Calculated properties

Within WC, Br substituting for I (next to 1 Bi, 4 I, 4 O and 4 Y) in a sheet of YBiO2I2 (1 in 8) (remark: doubtful) is found to have an EA of 4.24 eV.

Within r2SCAN meta-GGA, InAlTe3(010) (space group P21/c, No. 14) (d_slab = 12.2 Å) is found to have an EA of 4.60 eV.

Cd2OS(110) (space group I-42d, No. 122) (d_slab = 7.7 Å) was studied in vdW-DF3-opt1, where its EA equals 4.99 eV.

Mg2ZnTe3(010) (space group Cc, No. 9) (d_slab = 20.1 Å) was studied in r2SCAN meta-GGA, where its EA equals 3.25 eV.

CsAuSe2S(001) (space group C2/c, No. 15) (d_slab = 3.5 Å) was studied in GGA-PBEsol, where its EA equals 2.92 eV.

Within HSE06 hybrid DFT, CuAlSTe(010) (space group Cc, No. 9) (d_slab = 15.9 Å) is found to have an EA of 3.75 eV.

A sheet of NaH3O2 (space group Pbca) (1 layer) was studied in MS1, where its EA equals 1.01 eV.

Within HISS, α-quartz GeO2(10-11) (d_slab = 13.8 Å) is found to have an EA of 6.38 eV.

Within HSEsol, the (11-20) surface of CsSrBr3 (space group R3c) (16.7 Å film) is found to have an EA of 2.15 eV.

Within rev-vdW-DF2, a two-dimensional crystal of InSbS4 (space group P2/m, No. 10) (number of layers: 1) is found to have an EA of 6.12 eV.

Within GGA-PBEsol, WMo2AlN4(11-20) (space group P3m1, No. 156) (d_slab = 5.9 Å) is found to have an EA of 3.91 eV.

Na4InBr5(100) (space group I4/m, No. 87) (d_slab = 4.8 Å) was studied in DFT-LDA, where its EA equals 2.82 eV.